Cs4Li2Cu5AlF24 (P2/m) by r²SCAN+U => theoretical density 4.35 g/cm³, decomposition energy ΔE$_d$ (compound minus competing phases) 1 meV per atom
NaFe2Al2H12 (P-4m2) by r2SCAN => theoretical density 2.20 g/cm³, decomposition energy ΔE$_d$ (compound minus competing phases) 245 meV per atom, cohesive energy 2.58 eV atom⁻¹, density of states at the Fermi energy 0.10 per eV per atom
rhombohedral HgNi$_2$O$_3$ (R$\bar{3}$m) by r²SCAN+U => theoretical density 8.82 g/cm³, decomposition energy ΔE$_d$ (compound minus competing phases) 24 meV per atom
Ba2(AsO4)F (P21/c) by r2SCAN => theoretical density 4.88 g/cm³, decomposition energy ΔE$_d$ (compound minus competing phases) 29 meV per atom, cohesive energy 5.21 eV atom⁻¹
orthorhombic InRuO$_3$ (Pnma) by r2SCAN => theoretical density 7.87 g/cm³, decomposition energy ΔE$_d$ (compound minus competing phases) 158 meV per atom, cohesive energy 4.75 eV atom⁻¹, density of states at the Fermi energy 0.09 per eV per atom
orthorhombic Pb$_2$ReTcO$_6$ (Imma) by r2SCAN => theoretical density 9.37 g/cm³, decomposition energy ΔE$_d$ (compound minus competing phases) 19 meV per atom, cohesive energy 5.13 eV atom⁻¹, density of states at the Fermi energy 0.16 per eV per atom
monoclinic SiO(NO$_3$)$_2$ (P2$_1$) by r²SCAN+rVV10 => theoretical density 2.29 g/cm³, decomposition energy ΔE$_d$ (compound minus competing phases) 66 meV per atom, cohesive energy 4.43 eV atom⁻¹
triclinic Hf$_2$GeO$_2$ (P$\bar{1}$) by r2SCAN => theoretical density 10.13 g/cm³, decomposition energy ΔE$_d$ (compound minus competing phases) 53 meV per atom, cohesive energy 6.96 eV atom⁻¹, density of states at the Fermi energy 0.12 per eV per atom